Sn4P3 (R-3m), (10-11) surface, ending in P over Sn, Sn, P and Sn by r2SCAN meta-GGA → isotropic surface stress f (tensile positive) 0.6 N/m
ZrBi(010) (No. 63), top layer Bi, then 2 Bi by r2SCAN meta-GGA → isotropic surface stress f (tensile positive) 2.1 N/m
W₃Mo(111) (No. 225), top layer half a layer of Mo, then W by r2SCAN meta-GGA → isotropic surface stress f (tensile positive) 2.0 N/m
NdSF(001) (No. 129), top layer S, then Nd by r2SCAN meta-GGA (remark: 4f levels left out) → isotropic surface stress f (tensile positive) 2.9 N/m
Pt2NiGe (Fmmm), (111) surface, ending in Pt over PtGe by r2SCAN meta-GGA → isotropic surface stress f (tensile positive) 3.9 N/m
Sr2SnSbAs (P21/m), (001) surface, ending in SrSb over Sn by r2SCAN+rVV10 → isotropic surface stress f (tensile positive) 0.5 N/m
AgInSbS₄(103) (No. 74), top layer half a layer of Sb, then 3 S by r2SCAN meta-GGA → isotropic surface stress f (tensile positive) 0.2 N/m
SrRh₂As₂(103) (No. 139), top layer Rh, then As by r2SCAN meta-GGA → isotropic surface stress f (tensile positive) 0.3 N/m
Cu₂Si(001) (No. 71), top layer Cu, then Si by r2SCAN meta-GGA → isotropic surface stress f (tensile positive) 1.5 N/m
Cu₂InAlTe₄(001) (No. 121), top layer half a layer of Cu, then 2 Te by r2SCAN+rVV10 → isotropic surface stress f (tensile positive) 0.1 N/m
Ti₃B₄(011) (No. 71), top layer half a layer of Ti, then Ti and B by r2SCAN meta-GGA → isotropic surface stress f (tensile positive) 1.3 N/m
Ru2Si3 (Pbcn), (010) surface, ending in Ru over 2 Si and Ru by r2SCAN meta-GGA → isotropic surface stress f (tensile positive) -0.9 N/m
Pt₄Zn₃Al(114) (No. 139), top layer Pt₄Zn₃Al, then Pt₄Zn₃Al by r2SCAN meta-GGA → isotropic surface stress f (tensile positive) 3.7 N/m
MoPt2 (Immm), (001) surface, ending in Pt over Mo by r2SCAN meta-GGA → isotropic surface stress f (tensile positive) 3.6 N/m
TiNb₄(111) (No. 69), top layer Nb, then Nb and Ti by r2SCAN meta-GGA → isotropic surface stress f (tensile positive) 1.4 N/m
C9H9ClCuN5 (P-1), (011) surface, ending in H over half a plane of H and C by r2SCAN+rVV10 → isotropic surface stress f (tensile positive) 0.1 N/m